Calculated properties

## gas-phase reaction SiCl3(OSiH3) → SiCl2(OSiH3) + Cl
a collision-limit estimate on PBE0-D3(BJ) results
remark: not checked against measurements
log10 of an upper bound on the high-pressure rate constant in s⁻¹ (200 °C): -32.8
log10 of an upper bound on the high-pressure rate constant in s⁻¹ (300 °C): -24.1
log10 of an upper bound on the high-pressure rate constant in s⁻¹ (400 °C): -17.9

## single O atom inserted into amorphous Ta₅₀Si₂₀N₃₀, in one cell, at the highest saddle of the easiest endless path, with nearby atoms Si 1.75, Ta 2.05, Ta 2.19, Ta 2.21 Å away
r2SCAN results
remark: a learned potential made the glass; no mode is imaginary here, as the unstable one also moves the host
vibrational frequency of O in the fixed host (lowest of three modes): 219 cm⁻¹
vibrational frequency of O in the fixed host (middle of three modes): 499 cm⁻¹
vibrational frequency of O in the fixed host (highest of three modes): 617 cm⁻¹

## osmium (P6₃/mmc), suspended (101̄0)-oriented film, 1.19 nm in thickness,, 10 atomic layers, both surfaces Os-terminated and cleaved 0.79 Å above the next layer, T = 300 K, transport along [0001]
PBEsol + non-self-consistent spin-orbit coupling on rescaled r2SCAN geometries results
remark: not checked against measurements; functionals differ widely on its moments
ballistic conductance per width (Fermi level shifted by -0.2 eV): 14.7 G₀/nm
ballistic conductance per width (Fermi level shifted by -0.1 eV): 13.2 G₀/nm
ballistic conductance per width (Fermi level shifted by +0.1 eV): 13.5 G₀/nm
ballistic conductance per width (Fermi level shifted by +0.2 eV): 13.7 G₀/nm

## HfSiO4 (I41/amd), B on Si's site next to interstitial H, charge 0, C1 symmetry, local vibrational mode: the 4th highest of 4, shared by the defect's B and H, in a phonon gap
r2SCAN results
share of the mode's kinetic energy (on the defect's B): 0.41
share of the mode's kinetic energy (on an O 1.39 Å from the defect's B, the higher in share of 2 such): 0.13
share of the mode's kinetic energy (on the defect's H): 0.12
share of the mode's kinetic energy (on an O 1.41 Å from the defect's B): 0.08
share of the mode's kinetic energy (on an O 1.39 Å from the defect's B, the lower in share of 2 such): 0.08
share of the mode's kinetic energy (on an O 0.97 Å from the defect's H): 0.06